At the OFR2 level, tetragonal MnPt9Au2 [No. 123] (+1.5% biaxial (100) strain at constant perpendicular cell length) shows a magnetic moment per atom of 0.38 μB/atom.
At the BEEF-vdW level, BaScIrO6 [P312] shows a magnetic moment per atom of 0.22 μB/atom.
At the LDA level, cubic ReRu2Sb [No. 225] (cell parameters taken from MnRu2Sb) shows a magnetic moment per atom of 0.08 μB/atom.
At the HSE06 level, tetragonal Sr3Ru2O7 (-1% isotropic strain within the (110) plane) shows a magnetic moment per atom of 0.33 μB/atom.
At the PBEsol+SOC level, NaGdSe2 [R-3m] shows a magnetic moment per atom of 1.74 μB/atom.
According to r2SCAN, rhombohedral Y2CoMoO6 [No. 148] (remark: not the ground state) has a magnetic moment per atom of 0.36 μB/atom.
At the HSE06 level, MoO2 [Fm-3m] shows a magnetic moment per atom of 0.67 μB/atom.
According to PBEsol, VMn3Se6 [R-3] (+0.8% biaxial strain in the (0001) plane) has a magnetic moment per atom of 0.95 μB/atom.
At the HSE06 level, tetragonal LiMnSb [No. 129] (remark: not the ground state) shows a magnetic moment per atom of 1.63 μB/atom.
At the HSE06 level, tetragonal Co2PtPd [No. 123] (moments aligned ferromagnetically) shows a magnetic moment per atom of 1.24 μB/atom.
At the HSE06 level, NpAsTe [P4/nmm] (+1% uniaxial strain along [001]) shows a magnetic moment per atom of 1.16 μB/atom.
According to PBEsol, trigonal TiTa3Co7Cu [No. 156] has a magnetic moment per atom of 0.19 μB/atom.